Simulation summary

We ran HSE06 hybrid DFT on ScSeO in Cmce and found that its volume is 15.4 Å³/atom.
We ran DFT (PBEsol) on NbAuB in P-62m and found that its lowest optical phonon at the zone centre (negative if imaginary) is 51.08 cm⁻¹.
When Mo₆PtGa in Pm3̄ is calculated with DFT (PBEsol), the lowest optical phonon at the zone centre (negative if imaginary) is 120.6 cm⁻¹, the electron-phonon coupling constant λ is 0.415 and the electrons' mean free path at 300 K is 4.326 nm.
When Zr₄AlAsN₂ in P6̄m2 is calculated with DFT-LDA, the density of states within about 0.2 eV of the Fermi level is 0.325 states/eV per atom.
When CdZnSeTe in P3m1 is calculated with HSE06 hybrid DFT, the computed smallest direct gap is 0.968 eV.
When CaCdSi in Cmcm is calculated with DFT (PBEsol), the computed band gap is 0.00 eV.
When GaSbSSe₃ in P1 is calculated with PET-OMAD-S (machine-learned potential), the shear modulus (Hill average) is 8.89 GPa, the Young's modulus (Hill average) is 22.00 GPa, the Poisson's ratio (Hill average) is 0.238, the longitudinal speed of sound in a polycrystal is 2.349 km/s, the transverse speed of sound in a polycrystal is 1.377 km/s and the elastic Debye temperature is 151.1 K.
When FeCo4Mn in P6/mmm (-2.4% uniaxial strain along [0001]) is calculated with r2SCAN meta-GGA (remark: doubtful), the volume is 11.4 Å³/atom.